DFT results

PBEsol run on PbZrO3 in R3c finished: VRH shear modulus G = 54.20 GPa, Hill-averaged Young's modulus = 140.1 GPa, elastic modulus C13 = 61.33 GPa, elastic modulus C44 = 48.87 GPa, polycrystalline shear wave velocity = 2.588 km/s, Debye temperature ΘD from the average sound velocity = 354.9 K
PBEsol run on ordered Cd0.4Hg0.6S0.2Te0.8 in Cm finished: VRH shear modulus G = 14.23 GPa, Hill-averaged Young's modulus = 38.50 GPa, polycrystalline Poisson's ratio ν (Hill average) = 0.353, aggregate compressional wave velocity VP = 2.984 km/s, polycrystalline shear wave velocity = 1.422 km/s, Debye temperature ΘD from the average sound velocity = 149.5 K
PBEsol run on In2Ga3PAs4 in Imm2 finished: VRH shear modulus G = 36.46 GPa, Hill-averaged Young's modulus = 92.24 GPa, polycrystalline Poisson's ratio ν (Hill average) = 0.265, empirical Vickers hardness estimate = 5.505 GPa, aggregate compressional wave velocity VP = 4.647 km/s, polycrystalline shear wave velocity = 2.627 km/s
PET-OMat-S (machine-learned potential) run on Mn4CuS8 in F-43m (remark: not the ground state) finished: VRH shear modulus G = 35.46 GPa, Hill-averaged Young's modulus = 89.40 GPa, elastic modulus C11 = 102.5 GPa, elastic modulus C12 = 42.07 GPa, elastic modulus C44 = 39.49 GPa, polycrystalline Poisson's ratio ν (Hill average) = 0.260
PBEsol run on V2OF4 in C2/c finished: VRH shear modulus G = 41.94 GPa, Hill-averaged Young's modulus = 107.5 GPa, largest single-site spin moment (m_max) = 1.530 Bohr magnetons, polycrystalline Poisson's ratio ν (Hill average) = 0.282, aggregate compressional wave velocity VP = 5.893 km/s, polycrystalline shear wave velocity = 3.246 km/s
SOGGA run on Mg2HgZnS4 in I-42m finished: VRH shear modulus G = 19.82 GPa, Hill-averaged Young's modulus = 53.93 GPa, elastic modulus C11 = 81.03 GPa, elastic modulus C12 = 58.68 GPa, elastic modulus C13 = 56.25 GPa, elastic modulus C33 = 76.64 GPa
PET-MAD-S 1.6 (machine-learned potential) run on GaIr6Mo in P4/mmm finished: VRH shear modulus G = 145.0 GPa, Hill-averaged Young's modulus = 367.7 GPa, elastic modulus C11 = 494.3 GPa, elastic modulus C12 = 99.22 GPa, elastic modulus C13 = 187.6 GPa, elastic modulus C33 = 440.4 GPa
r2SCAN run on FeGe2 in P42/mnm finished: VRH shear modulus G = 70.34 GPa, Hill-averaged Young's modulus = 178.3 GPa, elastic modulus C11 = 183.9 GPa, elastic modulus C12 = 151.3 GPa, elastic modulus C13 = 60.15 GPa, elastic modulus C33 = 241.8 GPa